Computed values

SiMe3(OMe) adsorbed on hydroxylated α-Al2O3(0001), with 15.3 bridging OH per nm², adsorbed without dissociation, 0.73/nm² / r²SCAN+rVV10 / shortest H···O hydrogen-bond distance (surface O-H donor): 1.95 Å / largest change in Si–O bond distance upon adsorption: 0.016 Å / largest change in C–O bond distance upon adsorption: 0.016 Å / largest change in Si–C bond distance upon adsorption: -0.013 Å
H2Se adsorbed on the α-cristobalite SiO2 (101) surface (4.9 single silanols nm⁻²), adsorbed without dissociation, 0.61/nm² / r²SCAN+rVV10 / shortest O-H···Se hydrogen bond length, from surface H to acceptor Se: 2.49 Å / largest change in Se–H bond distance upon adsorption: 0.004 Å